Calculated properties

[r2SCAN meta-GGA] Hf₄GaN₂ in Cmcm: G = 104 GPa, Young modulus = 266 GPa
[HSE06 with spin-orbit coupling] SrBe₂As₂ in I4/mmm: calculated band gap E_g = 1.1 eV
[r2SCAN+rVV10] SrCa₂P₂ in Pnma: calculated band gap E_g = 1.4 eV
[RPBE] BaInSn in P6₃/mmc, (101̄4) face, slab: large: RPBE adsorption energy of O = -0.76 eV
[r2SCAN meta-GGA] Ta₃Zn₂N in P4₁32: G = 134 GPa, Young modulus = 335 GPa
[r2SCANh] K3In2Te4 in P1: V/N = 42 Å³ per atom
[r2SCAN meta-GGA] Ti2Mo2C3 in C2/m, dilute Br solute: C-site substitutional solution enthalpy of Br = 3.98 eV, solution energy of Br on the C site at saturation = 5.52 eV, volume change per Br atom substituting for C = 15.4 Å³
[r2SCAN+rVV10] BaHf(BO3)2 in R-3c: formation enthalpy = -3.2 eV atom⁻¹
[r2SCAN+rVV10] PrAuSb₂ in P4/nmm (remark: 4f moments left out): net spin moment = 0.0 μ_B/atom
[r2SCAN meta-GGA] CuInTeS in Cc: V/N = 25 Å³ per atom
[r2SCAN+U with 6 eV on Ni] Bi2NiO6 in P42/mnm, element: O, u: Ni 6: formation energy of a surface O vacancy = -0.35 eV
[r2SCAN meta-GGA] B2 TiZn in Pm-3m: V/N = 15 Å³ per atom
[r2SCAN meta-GGA] Cu3Au4In in I4/mmm, (116) surface: work function Φ = 4.7 eV
[r2SCAN meta-GGA] Ba₃Ir₂Ga in P4/mmm: formation enthalpy = -0.1 eV atom⁻¹
[RPBE] Zn₂SnSiAs₄ in I4̄, (100) face (remark: relaxed again to a volume 8% larger than its try's): RPBE adsorption energy of O = -0.36 eV, CO adsorption energy using the revised PBE functional of Hammer, Hansen and Nørskov = -0.16 eV, relative adsorption energy E_ad(O) − E_ad(CO) at the RPBE level = -0.20 eV
[r2SCAN meta-GGA] YIrSn in Pnma: formation enthalpy = -0.9 eV atom⁻¹